Computed values

Compound  Symmetry  Method  Remark  Electron effective mass m* [m₀]
BiSeI  C2/m  MS-PBEl  -  0.22
AgHg₂ScSe₃S  Cm, no. 8  r2SCAN+rVV10  -  0.24
K₂PdS₂  Cmc2₁, no. 36  HSEsol  -  0.70
CoC2N2SeS  Cm  DFT (r2SCAN)  -  2.42
CsLi2Bi  Pmmn  DFT (LDA)  doubtful: the gap is so narrow that the bands may be inverted  0.11
ZrSn2GeO8  I-4  DFT (r2SCAN)  -  0.31
Na2MgI4  I4/mmm  BLYP  -  0.53
PbCd₂Hg₂Se₅  I-4m2, no. 119  DFT (r2SCAN)  -  0.14
RbLaSe₂  P-3m1, no. 164  DFT (LDA)  -  0.77
ordered Mg₀.₂Cd₀.₂Hg₀.₆S  R3m, no. 160  BEEF-vdW  doubtful: the gap is so narrow that the bands may be inverted  0.05
ZrPt₂S₅Se  P3m1, no. 156  HSE06+D3(BJ)  -  0.46
CaYAsS  R3m  HLE16  -  0.43
GaAl2BSb4  Pmm2  DFT (r2SCAN)  doubtful: the gap is so narrow that the bands may be inverted  0.17
CaPb3F8  Pm-3m  rMS-RPBEl  -  2.09
KLiSeO₄  F-43m, no. 216  DFT (r2SCAN)  -  0.65
AgHg₂AlSe₃S  Cm, no. 8  hybrid DFT (HSE06)  -  0.10
SrBa2Br5Cl  Cm  AM05  -  0.34
Ba₄AsBr₄Cl  Immm, no. 71  optB86b-vdW  -  0.48
HfSi2C3  P3m1  TASK  doubtful  0.74
RbBaBO₃  C2/m, no. 12  DFT (r2SCAN)  -  0.59
Ca₄H₆BrCl  C2/m, no. 12  DFT (PBEsol)  doubtful: it relaxed to a cell whose proportions differ from the given one's by over 8%  0.56
MgInAlO₄  R3m, no. 160  AM05  -  0.31
NaRhSe2  R3m  hybrid DFT (HSE06)  -  0.28
ScTaO4  Pnc2  DFT (PBEsol)  -  1.38
Lu₃Y₂GaN₆  P-6m2, no. 187  DFT (PBEsol)  doubtful  0.44
InGaAlSb₃  Cm, no. 8  DFT (r2SCAN)  -  0.04
BaSr₂Sb₂  P-3m1, no. 164  DFT (LDA)  doubtful: the gap is so narrow that the bands may be inverted  0.35
Hf₂PtS₆  P-3m1, no. 164  DFT (LDA)  -  0.54
Cs₂CaCd₂S₄  C2/m, no. 12  vdW-DF3-opt1  -  0.27
HgPb2I4  C2/m  vdW-DF3-opt2  -  0.31
K2Ag2Cd2Se3S  P1  DFT (r2SCAN)  -  0.35
Rb₄SeSO₆  P3m1, no. 156  TASK  -  2.74